{"compound": "Pb3SSeTe(11-20)", "space_group": "P3m1", "system": "8.9 Å thin film", "method": "HSE06@PBE", "ionisation energy [eV]": 5.16}
{"compound": "ScCuS2(11-20)", "space_group": "P3m1", "system": "7.5 Å thin film", "method": "PBE", "ionisation energy [eV]": 5.07}
{"compound": "zincblende SiC(110)", "system": "15.5-Å-thick slab passivated with hydrogen", "method": "HSE06@PBE", "ionisation energy [eV]": 5.65}
{"compound": "Ag2S(010)", "space_group": "Cmcm", "system": "13.9 Å thin film", "method": "HSE06@PBE", "ionisation energy [eV]": 6.71}
{"compound": "SnPt2S2Se4", "space_group": "C2", "system": "atomically thin sheet, 1L nanosheet", "method": "rev-vdW-DF2", "ionisation energy [eV]": 6.16}
{"compound": "BeZnO2(11-20)", "space_group": "P3m1", "system": "7.4 Å thin film", "method": "HSE06", "ionisation energy [eV]": 7.15}
{"compound": "MgGeO2(001)", "space_group": "Pnma", "system": "10.1 Å thin film", "method": "optB88-vdW", "ionisation energy [eV]": 5.79}
{"compound": "ordered In0.5Ga0.5Se", "space_group": "P3m1", "system": "atomically thin sheet, 2 layers thick", "method": "PBE+D3(BJ)", "remark": "doubtful", "ionisation energy [eV]": 5.74}
{"compound": "alpha-quartz SiO2", "space_group": "P3221", "system": "(0001) surface, 9.1 Å film", "method": "PBEsol", "ionisation energy [eV]": 8.36, "lab value": "SiO2 (amorphous): ionisation energy = 9.4 eV"}
{"compound": "AlB3N4(11-20)", "space_group": "P3m1", "system": "5.4 Å thin film", "method": "revPBE+D3(BJ)", "ionisation energy [eV]": 5.36}
{"compound": "vacancy-ordered double perovskite Rb2TiCl6(111)", "space_group": "Fm-3m", "system": "17.7 Å thin film", "method": "SCAN", "ionisation energy [eV]": 7.07}
{"compound": "ordered Hg0.2Zn0.8S(11-20)", "space_group": "R3m", "system": "5.8 Å thin film", "method": "PBEsol+D3(BJ)", "ionisation energy [eV]": 5.97}